Simulation summary

Calculations on PtNi3Ge2Si2 (Pm) with SevenNet-0 (machine-learned potential) (remark: without LO-TO splitting) yield a highest phonon wavenumber at q = 0 (without LO–TO splitting) of 360 cm⁻¹.